Computed values

Compound & Space group & Theory & Result \\
\hline
Ce$_3$Cm$_5$N$_8$ & No. 166 & r²SCAN & distance between the nearest cerium and nitrogen atoms 2.51 angstrom; minimum Cm–N interatomic distance 2.53 angstrom \\
LaPdPt4 & F-43m & r²SCAN & N(E$_F$) including spin-orbit coupling 0.37 per eV per atom \\
GdRhZn & No. 62 & r²SCAN & gadolinium 5d occupation number per atom 2.3; occupied Gd 5d band center relative to the Fermi level -2.48 eV; gadolinium 4f occupation number per atom 7.1; occupied Gd 4f band center relative to the Fermi level -5.07 eV; rhodium 4d occupation number per atom 8.6; occupied Rh 4d band center relative to the Fermi level -2.34 eV \\
Sr$_2$Pd$_2$Sn$_3$ & No. 12 & r²SCAN & ΔH$_f$ -0.7 eV/atom \\
HfZr2InB & P4/mmm & r²SCAN & K$_0$ 123 GPa \\
Rb$_3$ClF$_2$ & No. 71 & r²SCAN+rVV10 & rubidium 4p occupation number per atom 6.0; occupied Rb 4p band center relative to the valence band maximum -7.87 eV; chlorine 3p occupation number per atom 5.8; occupied Cl 3p band center relative to the valence band maximum -0.38 eV; fluorine 2p occupation number per atom 5.9; occupied F 2p band center relative to the valence band maximum -0.62 eV \\
Au$_4$AlP$_{10}$ & No. 160 & r²SCAN & 11 component of the elastic stiffness tensor in Voigt notation 174 GPa; 12 component of the elastic stiffness tensor in Voigt notation 75.4 GPa; 13 component of the elastic stiffness tensor in Voigt notation 41.0 GPa; 33 component of the elastic stiffness tensor in Voigt notation 181 GPa; 44 component of the elastic stiffness tensor in Voigt notation 38.5 GPa; 14 component of the elastic stiffness tensor in Voigt notation 11.7 GPa \\
ScAlCO & No. 186 & r²SCAN & scandium 3d occupation number per atom 1.5; occupied Sc 3d band center relative to the valence band maximum -3.71 eV; aluminum 3p occupation number per atom 1.4; occupied Al 3p band center relative to the valence band maximum -5.65 eV; carbon 2p occupation number per atom 3.8; occupied C 2p band center relative to the valence band maximum -2.17 eV \\
AgAs$_3$O$_8$ & No. 12 & r²SCAN with spin–orbit coupling & r²SCAN energy gap with spin-orbit interaction 1.03 eV \\
K2FeBr4 & P-1 & HSE06 & calculated energy gap 3.6 eV \\
LiMgCrF$_6$ & No. 163 & r²SCAN+U & avg. Bader vol. (Li) 2.8 Å^3; avg. Bader vol. (Mg) 4.6 Å^3; avg. Bader vol. (Cr) 7.4 Å^3; avg. Bader vol. (F) 13.0 Å^3 \\
C24H32CuN4O6 & P-1 & r²SCAN+rVV10 & V$_{zz}$(Cu) -6.92 ×10²¹ V/m²; asymmetry parameter of the electric field gradient at Cu 0.52; Cu quadrupolar coupling constant C$_Q$ (absolute value) 36.8 MHz; maximum copper nuclear quadrupole resonance (NQR) frequency 19.2 MHz \\